First-principles data

Formula, Space group, Functional, Shear elastic modulus [GPa], Young's modulus [GPa]
LuCuO3, P212121, r2SCAN+U, 72, 187